## Si(111), with one Cl on each top Si atom, one impact of a neutral 50 eV Ar atom, incident along the normal, aimed at a point 0.1 Å from the highest Si atom, on a line that passes 0.10 Å from Cl 2.1 Å above the top and 0.10 Å from Si at the top, slab at 0 K
RPBE on r2SCAN geometries results
remark: not checked against measurements; the slab is thin for this impact; one trajectory, not a mean
net energy change of the relaxed slab plus any departed species at rest, relative to the pristine slab and the free projectile: 6.59 eV